When the elementary step CH3C(O)2CHC(O)O* + * → CH3C(O)2CHCO* + O* on Rh(100) is calculated with rev-vdW-DF2, the C–O distance in the transition state, breaking bond is 2.01 angstrom, the imaginary frequency of the transition state (magnitude, rigid slab) is 324 cm^-1, the q_Bader(ads) at the TS is -1.65 e and the zero-point energy correction to the forward activation energy is -0.08 eV.

We ran PBE0-D3(BJ)//ωB97X-D3(BJ) on the bimolecular gas-phase insertion step SiHCl + Ta(CH3)3Cl2 → Ta(SiHCl2)(CH3)3Cl (remark: the same calculation in ωB97M-V missed its lab check on transition metals' reaction enthalpies) and found that its enthalpy of reaction at 298 K is -139.6 kJ/mol.

When a Ga atom occupying an Al lattice site adjacent to an Al-site vacancy in AlN (charge 0, spin 3/2, about Cs symmetry, nucleus: Al with 4 N at 1.86 to 1.89 Å, 1.86 Å from the atom with the most spin, mean of 2 alike, the lower in isotropic coupling's size of 2 such) is calculated with PBEsol on HSE06 geometries, the ²⁷Al nuclear quadrupole coupling constant (NQCC) is -2.99 MHz and the Voronoi atomic spin population ρ is 0.002 electrons.

When a B atom occupying a Si lattice site adjacent to a S atom occupying a C lattice site in 4H-SiC (4H phase, q = +1, Si and C lattice sites with 4 Si–C distances of 1.88–1.89 Å and 4 C–Si distances of 1.88–1.90 Å, respectively) is calculated with r2SCAN meta-GGA, the avg. Bader charge (3 C sites, 2.1 Å from defect center) is -2.58 e, the avg. Bader charge (2 Si sites, 2.7 Å from defect center) is 2.72 e, the Bader effective charge of an individual Si atom at a distance of 2.8 Å from the defect center is 2.71 e, the avg. Bader charge (5 Si sites, 3.1 Å from defect center) is 2.71 e, the Bader effective charge of an individual C atom at a distance of 3.3 Å from the defect center is -2.73 e and the avg. Bader charge (3 Si sites, 3.7 Å from defect center) is 2.73 e.

When the aqueous cleavage of the Zr-N bond of ZrF3-NH2 (a cluster model of the oxidised surface of a nitride of Zr) by H2O2 (keeping its O-O bond) (3 further explicit waters, etchant at 1 mol/L, a path on which the metal first binds the new group) is calculated with ωB97M-V/SMD//B3LYP-D4 (remark: this method missed its lab check; the metal has fewer neighbors than in many solids, so may react far more easily than its film; the metal may hold too few waters; ωB97M-V's barriers on metals are below measured ones), the gas-phase electronic component of the free-energy barrier at 25 °C is 70.8 kJ/mol, the continuum solvation correction ΔΔG_solv to the free-energy barrier at 25 °C is -27.9 kJ/mol, the zero-point energy contribution to the Gibbs free energy of activation at 25 °C is 1.4 kJ/mol, the thermal enthalpy contribution to ΔG‡ at 25 °C is -1.7 kJ/mol and the −TΔS contribution to ΔG‡ at 25 °C is 4.9 kJ/mol.

When an O atom (bonded to 2 Si at 1.61 Å with an angle of 164°; 2.0 Å from the defect's centre; 4.1 Å into the amorphous SiO2 from the interface) at an O vacancy (charge 0; 4.4 Å into the amorphous SiO2 from the interface) in a stack of SiO2 on (11-20) 4H-SiC is calculated with r2SCAN ΔSCF on HSE06 geometries (remark: atoms' shifts narrowly missed their lab check; one small model of the interface), the XPS binding-energy shift of O 1s from the same atom's defect-free value is -0.02 eV.

When H2O2 attack on the Ge-O bond of Ge(OH)3-OH in water, with the O-O bond of H2O2 kept intact (associative pathway, 3 additional explicit waters, etchant concentration 1 mol/L) is calculated with r2SCAN-D4/SMD//B3LYP-D4 (remark: this method missed its lab check), the activation free energy at 25 °C (largest rise from the reactants or any earlier minimum) is 38.8 kJ/mol and the base-10 logarithm of the per-bond Eyring rate in s⁻¹ at 25 °C and an etchant concentration of 1 mol L⁻¹ is 6.0.

We ran rev-vdW-DF2 on an ordered monolayer of the aminosilane C10H12F5NSi (O-H* + R-SiMe2(NMe2) → O-SiMe2R* + HNMe2, R = pentafluorophenyl) on α-quartz SiO2(0001) with 9.7 geminal silanols per nm² (1.95 molecules per nm², 2 per cell) and found that its mean number of surface anchoring bonds is 1 per molecule and its mean Si_ads–O_surf bond length is 1.68 angstrom.

We ran r2SCAN+rVV10 on a loss peak (mostly the scissor of NH2 bonded to Si) in the infrared difference spectrum (after less before, reacting groups only, field normal to the surface, 20 cm-1 line width) of the step N-H* + SiMe3(NMe2) → N-SiMe3* + HNMe2 on β-Si3N4(10-10) with 4.5 NH2 and 4.5 NH per nm² (1.3 nm² cell) (remark: such values missed their lab check in r2SCAN+rVV10; the product may have lower forms) and found that its harmonic frequency is 1584 cm^-1.

We ran rev-vdW-DF2//r2SCAN+rVV10 on the etch step (*N)(*O)2SiF + HCl(g) → (*N)(*O)SiClF + *OH (HCl breaking the Si-O back bond) on amorphous Si2N2O with 1.7 NH2, 3.4 OH and 3.4 NH per nm² (at the Si that starts bonded to F at 1.59, O at 1.62, O at 1.62 and N at 1.70 Å, whose 1.62 Å bond breaks, 1.18 nm² cell) (remark: r2SCAN+rVV10 missed its lab check on barriers; a proton is already shared or passed in the adsorbed state; its edge-sharing tetrahedra may be unusually reactive; one patch of a glass that a learned potential made; one site of one small amorphous model; the surface is metastable, as it has a lower form) and found that its activation energy from the adsorbed state is 1.34 eV.

When the reaction Mg-O + H2 → Mg-H + H-O of one molecule with one Mg-O bond in amorphous phase of MgSiO3 (single 1.91 Å bond chosen for low E_TS, 5 O around the attacked Mg, 1 Si and 2 Mg around the leaving O, whose other bonds make 88° and 170° with this one) is calculated with transition-state theory on r2SCAN+rVV10 (remark: not checked against measurements; a learned potential made the glass; other bonds change too; rough, as the saddle's unstable mode wasn't resolved; the attacked bond doesn't fully break; no tunnelling or back reaction), the log10 of the frequency factor in s⁻¹ at 25 °C, zero-point term included is 10.8, the log10 of the frequency factor in s⁻¹ at 400 °C, zero-point term included is 11.1 and the log10 of the frequency factor in s⁻¹ at 900 °C, zero-point term included is 11.1.

We ran rev-vdW-DF2 on the band of the antisymmetric N-H stretch of NH2 bonded to Ge (one mode per cell) at the reacting site after the step NH3(g) → NH2* + H* (at neighbouring atoms of two dimers in one row (bare Ge and bare Ge)) on bare silicon (001) surface with a 2×1 reconstruction (slab model with a cell area of 2.4 nm²) (remark: the product may have lower forms) and found that its harmonic frequency is 3439 cm^-1.

When the gas-phase abstraction pathway from Ga(CH3)3 + NH2 to Ga(CH2)(CH3)2 + NH3 is calculated with transition-state theory with Eckart tunneling on CCSD(T)//ωB97X-D3(BJ) (remark: this method's rates of abstraction were about tenfold off measurements; its basis overbinds saddles with such heavy atoms, so the barrier is probably too low), the log10 of the high-pressure-limit rate constant (cm³ molecule⁻¹ s⁻¹) at 100 °C is -15.6, the log10 of the high-pressure-limit rate constant (cm³ molecule⁻¹ s⁻¹) at 200 °C is -15.1, the log10 of the high-pressure-limit rate constant (cm³ molecule⁻¹ s⁻¹) at 300 °C is -14.7 and the log10 of the high-pressure-limit rate constant (cm³ molecule⁻¹ s⁻¹) at 400 °C is -14.4.

We ran r2SCAN meta-GGA on Sr/Ta co-doped orthorhombic Pbcn HfO2 with 3.12% Sr and 6.25% Ta on the cation sites (zero pressure, one Hf29Ta2SrO64 SQS) (remark: not checked against measurements) and found that its energy above the polar orthorhombic phase (Pca2_1) is 13.8 meV per formula unit.

When a Cr atom occupying an Al lattice site in alpha-Al2O3 (R-3c) (charge -2, spin 5/2, about C3 symmetry, nucleus: Cr with 3 O at 2.01 Å, part of the defect and with the most spin) is calculated with HSE06 hybrid DFT (remark: not checked against measurements), the C_Q(⁵³Cr) is -33.7 MHz and the EFG asymmetry (V_xx − V_yy)/V_zz is 0.00.

When an O atom (bonded to 2 Ga and 1 Zn; 3.60 Å from the defect) at an O vacancy (charge +2; the missing O was bonded to 2 Ga and 1 Zn; nearest metals Zn at 2.2 Å, Ga at 2.9 Å, Ga at 3.4 Å, Ga at 3.4 Å and Zn at 3.4 Å) in amorphous gallium zinc oxide with an atomic Ga:Zn ratio of 2:1 is calculated with LAK on r2SCAN geometries (remark: such values missed their lab check; a learned potential made the glass; includes a lasting rearrangement of the glass), the ¹⁷O quadrupole coupling constant (C_Q) is -4.48 MHz.